Computed values

Within r2SCAN, a (101) slab of Rh₅Bi₈ (P-1, no. 2) is found to have a work function Φ of 4.21 eV.